Calculated properties

r²SCAN gives UTlSbO6 (Imma) an average QTAIM atomic volume of Tl of 35.5 Å^3, an average QTAIM atomic volume of U of 14.2 Å^3, an average QTAIM atomic volume of Sb of 8.9 Å^3 and an average QTAIM atomic volume of O of 15.8 Å^3.